Computed values

Compound	Symmetry	System	Functional	Remark	Result
Sc4NiPt3Cu4Sn4	P-43m	+3% biaxial strain in the (001) plane	mBEEF	-	DOS near E_F (about ±0.4 eV) 0.330 states/eV per atom
SnSi₅C₃Ge₃	P3m1, no. 156	-	LDA	doubtful	DOS near E_F (about ±0.4 eV) 0.232 states/eV per atom
Ge2Sn7C3	Cm	-	r2SCAN	-	DOS near E_F (about ±0.4 eV) 0.274 states/eV per atom
ZrPd₆Ga	Amm2, no. 38	-	PBEsol	doubtful: it relaxed to a cell whose proportions differ from the given one's by over 8%	DOS near E_F (about ±0.4 eV) 0.491 states/eV per atom; energy per atom referenced to the P4/mmm atomic arrangement 17.38 meV per atom
ordered WReS₂.₅Te₁.₅	P3m1, no. 156	+2% equibiaxial strain in (0001), other strain components zero	LDA	-	DOS near E_F (about ±0.4 eV) 0.411 states/eV per atom
Cd6SnS3Se4	Cm	+2% biaxial strain in the (001) plane, other dimensions held	BLYP	-	DOS near E_F (about ±0.4 eV) 0.079 states/eV per atom
Hf8Ir4As3P	Cm	-	HSE06	-	DOS near E_F (about ±0.4 eV) 0.388 states/eV per atom
NiAg	Pmma, no. 51	FM ordering	PBEsol+SOC	-	DOS near E_F (about ±0.4 eV) 1.509 states/eV per atom; largest on-site spin moment 0.263 μ_B; maximum on-site orbital magnetic moment (absolute value) 0.037 μ_B
ordered TaWS₃.₅Te₀.₅	P3m1, no. 156	-	HSE06+D3(BJ)	-	DOS near E_F (about ±0.4 eV) 0.308 states/eV per atom
Fe₄Co₈Ga₃Si	Pm3̄m, no. 221	-	MS1	-	DOS near E_F (about ±0.4 eV) 0.273 states/eV per atom; spin polarization near the Fermi level 52.60 %; largest on-site spin moment 2.893 μ_B
HfPdAgAl	P4̄3m, no. 215	-	PBEsol	-	DOS near E_F (about ±0.4 eV) 0.415 states/eV per atom; energy per atom referenced to the F4̄3m atomic arrangement -3.411 meV per atom
YZrTiNi₉	R3m, no. 160	+2% equibiaxial strain in (0001), other strain components zero	HSE06	-	DOS near E_F (about ±0.4 eV) 0.656 states/eV per atom; strain energy 12.47 meV per atom; mean in-plane stress σ_∥ (positive = tensile) 7.276 GPa
Hf₂ZrNbS₈	P3m1, no. 156	-	HSE06+D3(BJ)	-	DOS near E_F (about ±0.4 eV) 0.146 states/eV per atom
V₂Ti₃Si₄	P2₁/c, no. 14	-	MS-PBEl	-	DOS near E_F (about ±0.4 eV) 0.470 states/eV per atom
Mg₂TaO₃	Immm, no. 71	constrained to the Mg₂VO₃ lattice	r2SCAN	doubtful: a missing or small moment may come from starting with too little spin, or none	DOS near E_F (about ±0.4 eV) 0.297 states/eV per atom
ZrVFe3Co	R3m	-	r2SCAN	doubtful	DOS near E_F (about ±0.4 eV) 0.889 states/eV per atom; largest on-site spin moment 2.108 μ_B
Sc5Ge3	P63/mcm	-	MS1	-	DOS near E_F (about ±0.4 eV) 0.565 states/eV per atom
Rh₃Co₁₃	Cmm2, no. 35	-	r2SCAN	-	DOS near E_F (about ±0.4 eV) 0.837 states/eV per atom; spin polarization near the Fermi level -56.64 %; largest on-site spin moment 2.022 μ_B
AgCuSnTe₃	P2₁/m, no. 11	ε_[100] = -1.6%, uniaxial	PBEsol	-	DOS near E_F (about ±0.4 eV) 0.444 states/eV per atom; strain energy 1.219 meV per atom; σ_uniaxial (tensile > 0) -0.860 GPa
Sn2Ta2SSe7	P3m1	+1.6% biaxial strain in the (0001) plane, other dimensions held	MS0	-	DOS near E_F (about ±0.4 eV) 0.345 states/eV per atom
ThSi2-type yttrium disilicide	-	-	rVV10+SOC	-	DOS near E_F (about ±0.4 eV) 0.422 states/eV per atom
Mo₃VSe₃Te₅	P3m1, no. 156	-	r2SCAN+rVV10	-	DOS near E_F (about ±0.4 eV) 0.129 states/eV per atom; spin polarization near the Fermi level 21.52 %; largest on-site spin moment 1.181 μ_B
MnRh₄Au	P1̄, no. 2	-	HSE03	-	DOS near E_F (about ±0.4 eV) 0.661 states/eV per atom; spin polarization near the Fermi level -10.63 %; largest on-site spin moment 4.240 μ_B
NbMnAl	P6₃/mmc, no. 194	ferromagnetic (0001) planes stacked antiferromagnetically	PBEsol	-	DOS near E_F (about ±0.4 eV) 1.411 states/eV per atom; largest on-site spin moment 0.694 μ_B; energy relative to the FM-initialized state 307.9 meV per Mn atom